| crystal | system | theory | remark | result |
|---|---|---|---|---|
| GaP (F-43m) with C on 6.25% of the P sites (1.5×10²¹ cm⁻³) | periodic array of neutral dopants, at the undoped r2SCAN lattice | r2SCAN | not checked against measurements | average linear lattice expansion if the cell were free to relax -0.984 %; ratio of linear lattice strain to dopant concentration, ε/N -6.38 Å^3; theoretical strain-induced band-gap shift (dopant lattice strain only) -0.050 eV |
| P-4m2 phase of GaAlAs2 in which cadmium substitutes for 12.5% of the aluminum atoms (1.4×10²¹ dopants per cm³) | ordered alloy phase, periodic dopants in the neutral charge state, lattice vectors of the r2SCAN-relaxed undoped host | r2SCAN | not checked against measurements | average linear lattice expansion if the cell were free to relax 0.410 %; eigenstrain along the c axis 0.485 %; in-plane lattice strain (⊥ c) on relaxing the cell 0.372 %; ratio of linear lattice strain to dopant concentration, ε/N 2.99 Å^3; theoretical strain-induced band-gap shift (dopant lattice strain only) -0.041 eV |
| P63mc phase of GaN incorporating 2.7×10²¹ P atoms per cm³ in place of 6.25% of its N atoms | neutral dopants on a regular lattice, r2SCAN cell of the dopant-free crystal | r2SCAN | not checked against measurements | average linear lattice expansion if the cell were free to relax 1.348 %; eigenstrain along the c axis 1.466 %; in-plane lattice strain (⊥ c) on relaxing the cell 1.289 %; ratio of linear lattice strain to dopant concentration, ε/N 4.91 Å^3; theoretical strain-induced band-gap shift (dopant lattice strain only) -0.277 eV |
| crystalline AlSb (F-43m) containing 6.25 Ge_Sb impurities per hundred Sb sites (1.1×10²¹ cm⁻³) | neutral dopants in a periodic supercell, undoped r2SCAN+rVV10 lattice parameters | r2SCAN | not checked against measurements | average linear lattice expansion if the cell were free to relax -0.438 %; ratio of linear lattice strain to dopant concentration, ε/N -4.09 Å^3; theoretical strain-induced band-gap shift (dopant lattice strain only) -0.018 eV |